DFT results

Task: estimate the DFT-r2SCAN result for Pu2C2Cl [C2/c].
Answer: formation enthalpy -0.98 eV atom⁻¹

Q: What does DFT-r2SCAN give for UTc2Cu [P4/mmm]?
A: The formation enthalpy is -0.09 eV atom⁻¹.

Q: What does DFT-r2SCAN give for Rb7Au5O2 [Immm]?
A: The formation enthalpy is -0.66 eV atom⁻¹.

Q: What does DFT-r2SCAN give for Sr2Pt5Ag5 [Pmmm]?
A: The formation enthalpy is -0.42 eV atom⁻¹.

Q: What does r2SCAN+rVV10 give for RbGaAl2I8 [P-3]?
A: The formation enthalpy is -0.86 eV atom⁻¹.

Q: What does DFT-r2SCAN give for FeCuZn6 [P4/mmm]?
A: The formation enthalpy is -0.03 eV atom⁻¹.

Task: estimate the r2SCAN+rVV10 result for neptunium(IV) chloride [I41/amd].
Answer: formation enthalpy -2.18 eV atom⁻¹
Measurements on NpCl4 (I41/amd) find a formation enthalpy of -236 kcal/mol (298 K).

Q: What does r2SCAN+rVV10 give for AgSnSi2Te6 [C2/c]?
A: The formation enthalpy is -0.03 eV atom⁻¹.

Task: estimate the r2SCAN+rVV10 result for VSb2Se4 [C2/m].
Answer: formation enthalpy -0.50 eV atom⁻¹

Q: What does DFT-r2SCAN give for Rb2BaAs2O6 [C2/m]?
A: The formation enthalpy is -1.98 eV atom⁻¹.

Q: What does DFT-r2SCAN give for MoRuRhIr [Pmmm]?
A: The formation enthalpy is -0.21 eV atom⁻¹.

Task: estimate the DFT-r2SCAN result for FeNi5 [Cmmm].
Answer: formation enthalpy -0.09 eV atom⁻¹

Q: What does r2SCAN+U give for Tl2AlPu3O12 [C2/m]?
A: The formation enthalpy is -2.32 eV atom⁻¹.

Task: estimate the DFT-r2SCAN result for ZrNb5Ru6 [P2/m].
Answer: formation enthalpy -0.33 eV atom⁻¹

Task: estimate the DFT-r2SCAN result for Ni12Ga3Al [P4/mmm].
Answer: formation enthalpy -0.32 eV atom⁻¹

Task: estimate the DFT-r2SCAN result for VRh4Pt2 [C2/m].
Answer: formation enthalpy -0.28 eV atom⁻¹

Task: estimate the DFT-r2SCAN result for Co2PtSe4 [Fd-3m].
Answer: formation enthalpy -0.31 eV atom⁻¹

Q: What does r2SCAN+rVV10 give for C6H6BiCl4N3 [P-1]?
A: The formation enthalpy is -0.31 eV atom⁻¹.

Q: What does DFT-r2SCAN give for Sr2PN3 [Cmcm]?
A: The formation enthalpy is -1.11 eV atom⁻¹.

Task: estimate the DFT-r2SCAN result for CeCuH4 [Ama2].
Answer: formation enthalpy -0.43 eV atom⁻¹

Task: estimate the DFT-r2SCAN result for LaRuC2 [Cmcm].
Answer: formation enthalpy -0.27 eV atom⁻¹

Q: What does DFT-r2SCAN give for Nb3V3B4 [Amm2]?
A: The formation enthalpy is -0.75 eV atom⁻¹.

Q: What does r2SCAN+rVV10 give for C15H13BrO3S [P21]?
A: The formation enthalpy is -0.12 eV atom⁻¹.

Task: estimate the DFT-r2SCAN result for KNbSiO5 [C2/c].
Answer: formation enthalpy -2.83 eV atom⁻¹

Q: What does DFT-r2SCAN give for Pd5Cu2Au5 [C2/m]?
A: The formation enthalpy is -0.11 eV atom⁻¹.

Task: estimate the DFT-r2SCAN result for La2Rh2AsPO2 [P4mm].
Answer: formation enthalpy -2.22 eV atom⁻¹

Task: estimate the r2SCAN+rVV10 result for B2 muriate of potash [Pm-3m].
Answer: formation enthalpy -2.26 eV atom⁻¹
In experiments on KCl (sylvite, Fm-3m), the formation enthalpy is -436.7 kJ/mol, or -2.263 eV/atom (298 K).

Task: estimate the DFT-r2SCAN result for CaUO2(SeO3)2 [P-1].
Answer: formation enthalpy -2.17 eV atom⁻¹

Task: estimate the DFT-r2SCAN result for K2SnO2 [P212121].
Answer: formation enthalpy -1.56 eV atom⁻¹

Q: What does DFT-r2SCAN give for PtGaAl4 [I41/amd]?
A: The formation enthalpy is -0.55 eV atom⁻¹.

Task: estimate the DFT-r2SCAN result for CsRb2Al3F12 [R-3m].
Answer: formation enthalpy -3.61 eV atom⁻¹

Task: estimate the DFT-r2SCAN result for Ca3In [P63/mmc].
Answer: formation enthalpy -0.36 eV atom⁻¹